Calculated properties

## ferroelectric orthorhombic hafnium dioxide, Si incorporated on the Hf sublattice paired with Sc incorporated on the Hf sublattice (Si_{Hf}–Sc_{Hf}), charge 0, spin 1/2, about C1 symmetry, nucleus: Hf with 7 O at 2.03 to 2.29 Å, 4.77 Å from the atom with the most spin
r2SCAN on HSE06 geometries results
remark: a lower, rearranged state exists; the electron may be partly the host's own
site spin magnetisation (Voronoi-cell integration): 0.000 electrons